DFT results

We ran PET-OMat-S (machine-learned potential) on hexagonal Nb2NiAl3 (space group P6_3/mmc) and found that its elastic stiffness coefficient c44 is 106.6 GPa, its ν_VRH is 0.213, its longitudinal sound speed in the polycrystalline material is 7.012 km s⁻¹, its v_t (polycrystal) is 4.233 km s⁻¹ and its θ_D from elastic constants is 564.9 K.

When cubic Mn2CoGe (space group F-43m) ((001)-plane biaxial strain: -3%) is calculated with HISS (remark: doubtful: the run may have ended in a false, metastable or unconverged electronic or spin state), the density of electronic states g(E) within roughly 0.2 eV on either side of the Fermi level is 0.362 states/eV per atom, the near-E_F spin polarization is -45.58 %, the largest local magnetic moment (spin contribution) is 4.312 Bohr magnetons, the energy difference ΔE with respect to the unstrained lattice is -17.72 meV/atom and the ⟨σ_∥⟩ (tension positive) is 1.943 GPa.

When NaLiCuPS4 (space group I-4) (+1.6% biaxial strain in the (001) plane) is calculated with PBEsol, the calculated band gap is 1.80 eV.

When cubic TiNbMoCu (space group F-43m) ((001)-plane biaxial strain: -1%) is calculated with optB88-vdW, the V/N is 15.7 A^3/atom.

When hexagonal TiSn (space group P6_3/mmc) is calculated with PET-OMAD-S (machine-learned potential), the E_f is -0.17 eV/atom.

When orthorhombic Zr4CN3 (space group Cmmm) is calculated with r2SCAN+SOC, the V/N is 12.3 A^3/atom.

When orthorhombic TiSiTaC3 (space group Imm2) is calculated with HSE06, the calculated band gap is 0.00 eV.

We ran HSE06 on tetragonal Cu2MgSiTe4 (space group I-4) and found that its calculated band gap is 1.53 eV.

We ran r2SCAN+rVV10 on trigonal HfMoSe3Te (space group P3m1) (lattice fixed to that of TiMoSe3Te) and found that its calculated band gap is 0.00 eV.

We ran r2SCAN+D3(BJ) on monoclinic MgV2I6 (space group C2/m) and found that its theoretical density is 4.968 g cm⁻³, its average distance from each atom to its closest neighbor is 2.856 Å, its length of lattice vector a is 15.31 Å, its unit-cell edge length b is 4.105 Å, its lattice constant c is 9.826 Å and its angle between the a and c axes of the conventional cell is 106.2 deg.

When CuAu2AgIn (space group P3m1) is calculated with r²SCAN, the E_f is -0.03 eV/atom.

When tetragonal Au5Pt (space group P4/mmm) is calculated with PET-OMAD-S (machine-learned potential), the lowest ω_opt(Γ) (< 0 if imaginary) is 36.35 1/cm.